First-principles data

## low-density a-InGaZnO₄ model with ρ = 4.75 g·cm⁻³, Zn atom (neighbours O at 1.96, 2.01, 2.02 and 2.03 Å; nearest metal Zn at 2.80 Å; 5.07 Å from the defect) at an O vacancy holding one H (charge 0; as H on metal; the missing O was bonded to 1 In, 1 Ga and 1 Zn; nearest metals In at 1.8 Å, Zn at 2.0 Å, Ga at 2.3 Å, In at 3.7 Å and Zn at 4.1 Å)
r2SCAN results
remark: a learned potential made the glass; this form is never the stable one in HSE06
s-orbital spin population in the atom's PAW sphere: 0.002 electrons
p-orbital spin population in the atom's PAW sphere: 0.002 electrons
nd↑ − nd↓ in the atom's PAW sphere: 0.002 electrons